Computed values

compound & space group & case & method & computed band gap [eV] & experimental value \\
\hline
ordered Cs0.5Na0.5PbBr3 & P4/mmm, no. 123 & external pressure of 3 GPa & PBEsol+D3(BJ) & 1.3 & - \\
Mg2AsBr & R-3m, no. 166 & external pressure of 10 GPa & LDA & 0.0 & - \\
WSSe & - & free-standing 2D crystal & HSE06 & 2.4 & - \\
MnS & R-3m, no. 166 & - & r2SCAN & 1.7 & - \\
BaMgC2O6 & R-3m & +2.25% biaxial strain in the (10-10) plane & PBE & 4.0 & - \\
RbO & P63/mmc & - & r2SCAN & 2.7 & - \\
LaSe & Fm-3m, no. 225 & constrained to the LaTe lattice & LDA & 0.0 & unstrained LaSe (NaCl type, Fm-3m): band gap 0 eV (a metal, no gap) \\
TiNbCu2 & Pmm2, no. 25 & external pressure of 8 GPa & PBE & 0.0 & - \\
ordered Mg0.5Cd0.5PbO3 & R3, no. 146 & - & HSE06 & 1.5 & - \\
HfPtS4 & P3m1, no. 156 & - & LDA (VWN) & 0.6 & - \\
InI & Cmcm, no. 63 & uniaxial [010] strain of +1.6% & HSE06@PBE & 1.7 & - \\
Zn2SSe & P3m1 & P3m1 order with 38% unlike pairs & HSE06@PBE & 2.6 & - \\